{"compound": "ordered CdS0.6Se0.2Te0.2", "space_group": "R3m", "system": "at 8 gigapascals", "method": "HSE06", "near-Fermi-level density of states (DOS, window half-width ≈ 0.2 eV) [states/eV per atom]": 0.074}
{"compound": "ScGe2BiSe5", "space_group": "R3m", "method": "optPBE-vdW", "E_f [eV/atom]": -0.68}
{"compound": "MoS2 (molybdenum sulfide)", "space_group": "R-3m", "method": "rVV10", "E_f [eV/atom]": -0.71, "expt.": "MoS2 (P63/mmc): formation enthalpy -276.1 kJ/mol (single crystal, 298 K)"}
{"compound": "rock-salt CaO", "space_group": "Fm-3m", "method": "TASK", "strong optical absorption onset E_onset at 10 μm⁻¹ [eV]": 5.841, "spectral reflectance at 589 nm [%]": 7.619, "n(589 nm)": 1.762, "optical extinction coefficient at a wavelength of 589 nm": 0.000, "n(193 nm)": 2.095, "optical extinction coefficient at a wavelength of 193 nm": 0.274, "expt.": "refractive index 1.838 (free lime in clinker)"}
{"compound": "SiO2", "space_group": "I41/amd", "system": "started as I41/amd", "method": "PBEsol", "E_f [eV/atom]": -2.83, "expt.": "SiO2 (alpha, P3121): formation enthalpy -910.94 kJ/mol (298 K)"}
{"compound": "Li2HCl", "space_group": "R-3m", "system": "(0001) in-plane biaxial strain of +1%", "method": "PET-OMat-S (machine-learned potential)", "strain energy per atom [meV per atom]": 0.627, "direction-averaged in-plane stress σip (positive for tension) [GPa]": 0.760}
{"compound": "CsCoC4O4", "space_group": "I-4", "method": "HSE06", "theoretical bandgap energy [eV]": 5.04}
{"compound": "Nb-Sn compound Nb10Sn7", "space_group": "P-31m", "method": "PET-OMat-S (machine-learned potential)", "E_f [eV/atom]": -0.08}
{"compound": "SnBiTe3", "space_group": "R-3", "method": "HSE06+D3", "calculated density [g cm⁻³]": 6.612, "nearest-neighbor distance averaged over all atoms [Å]": 2.833, "unit cell dimension a [Å]": 7.481, "c-axis lattice parameter [Å]": 22.09, "⟨d⟩ from the Sn site to its 4 NNs [Å]": 2.754}
{"compound": "PbCo2F6 (lead cobalt fluoride)", "space_group": "P-31m", "method": "r2SCAN+SOC", "magnetization M [μ_B/atom]": 0.67}
{"compound": "Ti-Ir-Cu compound TiIrCu4", "space_group": "F-43m", "system": "(001) in-plane biaxial strain of +1.2%", "method": "r2SCAN", "calculated density [g cm⁻³]": 10.85, "nearest-neighbor distance averaged over all atoms [Å]": 2.493, "smallest first-neighbour distance of copper [Å]": 2.362, "d_max from Cu to its first coordination shell [Å]": 2.394, "out-of-plane strain normal to (001) [%]": -1.026}
{"compound": "hexagonal diamond Si", "space_group": "P6_3/mmc", "method": "optPBE-vdW", "median energy of optical transitions [eV]": 3.818, "structural energy difference relative to the P43212 form [meV per atom]": -175.9}
{"compound": "Li2BaSiO4", "space_group": "I-42m", "system": "in the unit cell of Li2BaGeO4", "method": "rigid-ion Morse (force field)", "elastic modulus C44 [GPa]": 23.55, "Poisson's ratio from the Hill-averaged bulk and shear moduli": 0.297, "polycrystalline longitudinal sound velocity [km/s]": 4.981, "polycrystalline transverse sound velocity [km/s]": 2.676, "elastic-constant Debye temperature TD [K]": 378.1}
{"compound": "CaTa7O9 (calcium tantalum oxide)", "space_group": "P4/mmm", "system": "in the unit cell of BaTa7O9", "method": "LDA", "near-Fermi-level density of states (DOS, window half-width ≈ 0.4 eV) [states/eV per atom]": 0.241}
{"compound": "ZrTiV3Ni", "space_group": "R3m", "method": "HSE03", "near-Fermi-level density of states (DOS, window half-width ≈ 0.2 eV) [states/eV per atom]": 0.715}
{"compound": "TiSSe", "system": "sheet", "method": "GFN1-xTB (tight binding)", "lowest Γ-point phonon frequency excluding acoustic modes (imaginary reported as negative) [cm^-1]": 135.3}
{"compound": "Fe-Co-Ni compound FeCoNi3", "space_group": "R3m", "system": "at 16 gigapascals", "method": "r2SCAN", "unit cell dimension a [Å]": 2.423, "c-axis lattice parameter [Å]": 29.88, "calculated density [g cm⁻³]": 9.540, "nearest-neighbor distance averaged over all atoms [Å]": 2.418, "smallest first-neighbour distance of nickel [Å]": 2.412, "d_max from Ni to its first coordination shell [Å]": 2.455}
{"compound": "Zr4AlSiC2", "space_group": "P-6m2", "method": "MS2", "near-Fermi-level density of states (DOS, window half-width ≈ 0.2 eV) [states/eV per atom]": 0.376}
{"compound": "TaCo2Ni", "space_group": "I-4m2", "system": "+1.5% shear strain between [100] and [001]", "method": "HSE06", "theoretical bandgap energy [eV]": 0.00}
{"compound": "KBaAgHfS4", "space_group": "P-42c", "method": "HSE06", "theoretical bandgap energy [eV]": 2.65}
{"compound": "Sr3Li2Zn2Sb4 (strontium lithium zinc antimonide)", "space_group": "P-3m1", "method": "SOGGA", "remark": "without LO-TO splitting", "top zone-centre optical mode [cm^-1]": 415}
{"compound": "Ti-Mn-Fe-Pt compound TiMnFePt", "space_group": "Pmmm", "system": "-2.4% [001] uniaxial strain", "method": "r2SCAN", "remark": "doubtful", "magnetization M [μ_B/atom]": 1.23}
{"compound": "Bi2Al3P3S3", "space_group": "Pmm2", "method": "PBEsol", "E_f [eV/atom]": -0.32}
{"compound": "V-Zn-Hg-Ga compound VZnHgGa", "space_group": "I4/mmm", "method": "r2SCAN", "near-Fermi-level density of states (DOS, window half-width ≈ 0.4 eV) [states/eV per atom]": 0.436, "ΔE vs. Pmmm order [meV per atom]": 2.965}
{"compound": "FeBiTe (iron bismuth telluride)", "space_group": "P2_1/c", "system": "in the unit cell of FeSbTe", "method": "WC", "remark": "doubtful: the gap is so narrow that the bands may be inverted", "harmonic mean of the directional hole effective masses [m₀]": 0.528}
{"compound": "La-Li-Ga compound LaLiGa", "space_group": "P6_3/mmc", "method": "r2SCAN", "bulk modulus K [GPa]": 39}
{"compound": "PbSrSc4O8 (lead strontium scandium oxide)", "space_group": "P-31m", "method": "PBEsol", "remark": "doubtful", "harmonic mean of the directional hole effective masses [m₀]": 3.322}
{"compound": "Zn2PbAs3 (zinc lead arsenide)", "space_group": "Cm", "method": "HSE06", "theoretical bandgap energy [eV]": 0.00}
{"compound": "LaHfPO6", "space_group": "P312", "method": "LDA", "me* [m₀]": 0.64}
{"compound": "Ba4Al6O12Se", "space_group": "I-43m", "method": "PBEsol", "polycrystalline shear modulus in the Voigt-Reuss-Hill approximation [GPa]": 37.86, "Hill Young's modulus EH [GPa]": 98.93, "elastic modulus C11 [GPa]": 121.8, "elastic modulus C12 [GPa]": 66.80, "elastic modulus C44 [GPa]": 46.92}
{"compound": "NaHf2Cl6 (sodium hafnium chloride)", "space_group": "P-31m", "method": "LDA", "remark": "doubtful: it includes the strain energy of another functional's geometry", "E_f [eV/atom]": -1.76}
{"compound": "Pt-Ag-Au compound Pt2Ag5Au5", "space_group": "Pmmm", "system": "+2% [010] uniaxial strain", "method": "r2SCAN", "near-Fermi-level density of states (DOS, window half-width ≈ 0.4 eV) [states/eV per atom]": 0.339, "strain energy per atom [meV per atom]": 1.413, "uniaxial tensile stress (negative in compression) [GPa]": 1.515}